r²SCAN ΔSCF on r²SCAN+rVV10 geometries gives a surface Si atom (bonded to 4 O, and to O of the adsorbate; 1.5 Å below the adsorbate-free surface's top heavy atom) beside intact adsorbed MeSO3H on dried non-crystalline SiO₂ with strained, surface-exposed Si and free OH at an areal density of 1.4 nm⁻² (surface concentration Γ = 0.69 nm⁻²) (remark: its lab check passed, but had no case like this; one small patch, and a learned potential made the glass; the surface is metastable, as it has a lower form; at best metastable, as a reacted form is lower) an E_B(Si 2p3/2) (adsorbate-free surface E_vac = 0, calibrated to one experimental line) of 109.52 eV, a ΔBE(Si 2p3/2) vs. the substrate peak of 0.71 eV, an initial-state term of ΔE_B(Si 2p3/2) relative to the substrate line of 0.91 eV and a relaxation contribution to the Si 2p3/2 chemical shift with respect to the substrate peak of -0.20 eV.
HSE06 ΔSCF on r²SCAN+rVV10 geometries predicts that a Si atom (in C3H9Si; bonded to 3 C, and to O of the surface) of the adsorbed product of the step O-H* + SiMe3(NMe2) → O-SiMe3* + HNMe2 on OH-terminated Si(111) (one OH per surface Si atom) (surface concentration Γ = 0.87 nm⁻²) (remark: its lab check passed, but had no case like this; an idealized termination; the product may have lower forms) has an E_B(Si 2p3/2) (adsorbate-free surface E_vac = 0, calibrated to one experimental line) of 105.36 eV and a ΔBE(Si 2p3/2) vs. the substrate peak of 1.57 eV.
PBEsol ΔSCF on r²SCAN+rVV10 geometries predicts that a surface Si atom (bonded to 4 Ni and Si, and to O of the adsorbate; 0.1 Å above the adsorbate-free surface's top heavy atom) beside reacted N2O (split into N2 (on Ni) and O (on Si)) on bare Pnma-NiSi(010) (shortest cell edge along b) (surface concentration Γ = 0.89 nm⁻²) (remark: its lab check passed, but had no case like this; the thin slab distorts; the surface is metastable, as it has a lower form; other products may be lower) has a Si 2p3/2 core-level binding energy relative to E_F (calibrated against one experimental peak) of 100.04 eV and a ΔBE(Si 2p3/2) vs. the substrate peak of 0.28 eV.
PBEsol ΔSCF on r²SCAN+rVV10 geometries predicts that a surface Si atom (bonded to H, 3 Co and 3 Si; level with the adsorbate-free surface's top heavy atom) beside reacted SiHMe3 (split into C3H9Si (on Co) and H (on Co and Si)) on clean Si-Co-Si trilayer-terminated CoSi₂(111) (surface concentration Γ = 0.91 nm⁻²) (remark: its lab check passed, but had no case like this; other products may be lower) has a Si 2p3/2 core-level binding energy relative to E_F (calibrated against one experimental peak) of 99.27 eV and a ΔBE(Si 2p3/2) vs. the substrate peak of -0.31 eV.
HSE06 ΔSCF on r²SCAN+rVV10 geometries gives a Si atom (bonded to 4 Cl, and to N of the surface) of intact adsorbed SiCl4 on (0001) surface of β-Si₃N₄ with NH₂ and NH coverages of 6.0 and 6.0 nm⁻² (surface concentration Γ = 0.67 nm⁻²) (remark: its lab check passed, but had no case like this) an E_B(Si 2p3/2) (adsorbate-free surface E_vac = 0, calibrated to one experimental line) of 107.43 eV and a ΔBE(Si 2p3/2) vs. the substrate peak of 2.75 eV.